DFT results

Crystal & Symmetry & System & Theory & Result \\
\hline
MnCo3C & Pm-3m & transition: Curie & PBE linear response, Monte Carlo & linear-response Curie temperature TC 481 K \\
Ag3NbO4 & P2/c & - & DFT (r2SCAN) & atomic volume 15.2 A^3/atom \\
CsV2S2F & P4/mmm & - & DFT (r2SCAN) & calculated Eg (direct) 1.99 eV \\
Rb2Ni3Se4 & Fmmm & start: HSE06 & GW (G0W0 from HSE06) & calculated energy band gap 2.01 eV \\
LiBeAlF6 & P1 & - & DFT (r2SCAN) & volumetric mass density 2.82 g/cc; energy relative to competing phases 93 meV/atom; atomisation energy per atom 5.09 eV per atom \\
Pb7Th3Si6O25 & P3 & start: r²SCAN & G0W0 from r2SCAN & minimum direct band gap Eg (G0W0 on r2SCAN) 4.63 eV; direct QP gap minus fundamental QP gap (G_0W_0 from r2SCAN) 0.11 eV \\
Lu4Zn15 & C2/m & - & DFT (r2SCAN) & B0 88 GPa \\
LaMnO3 & P21/c & double counting: following, kelvin: 600 & PBEsol+DMFT at 600 K & share of the density of states projected onto magnetic ions at the poorer edge of that gap 69 % \\
Li3MnP2 & I-42d & - & DFT (r2SCAN) & atomic volume 16.2 A^3/atom \\
BeVO2(AsO4) & P1 & - & hybrid DFT (HSE06) & calculated energy band gap 3.01 eV \\
YCuCl4 & Pc & - & hybrid DFT (HSE06) & calculated Eg (direct) 4.34 eV \\
EuYScZrO6 & P21 & - & DFT (r2SCAN) & enthalpy of formation -3.69 eV per atom \\
RbSrTiNbO6 & Pm & - & DFT (r2SCAN) & net magnetic moment μ 0.00 μB/atom \\
RbHF2·H2O & Pc & - & DFT (r2SCAN) & volumetric mass density 2.59 g/cc; energy relative to competing phases 33 meV/atom; atomisation energy per atom 3.56 eV per atom \\
Ag2SeS4 & Fmm2 & - & DFT (PBE) & enthalpy of formation -0.01 eV per atom \\
LiClO4·3H2O & P6_3mc & - & r2SCAN+rVV10 & net magnetic moment μ 0.00 μB/atom \\
MoRhSi & Pnma & non-spin-polarized & DFT (r2SCAN) & B0 255 GPa \\
NaCu3Te2 & R-3m & - & DFT (r2SCAN) & volumetric mass density 6.29 g/cc; energy relative to competing phases 55 meV/atom; atomisation energy per atom 3.17 eV per atom \\
Zr2BiSb3 & P21/m & - & DFT (r2SCAN) & atomic volume 25.0 A^3/atom \\
Li2Mn3Te4 & I-42m & - & r2SCAN+rVV10 & volumetric mass density 4.46 g/cc; energy relative to competing phases 23 meV/atom; atomisation energy per atom 3.38 eV per atom \\
PaN2 & Fddd & - & DFT (PBEsol) & calculated Eg (direct) 0.88 eV \\
Li2IrTl & Fm-3m & - & DFT (r2SCAN) & net magnetic moment μ 0.00 μB/atom \\
YAcO2Cl2 & Pmc2_1 & - & DFT (r2SCAN) & energy relative to competing phases 24 meV/atom \\
Cs2MgGeF6 & Fm-3m & - & hybrid DFT (HSE06) & calculated energy band gap 6.22 eV \\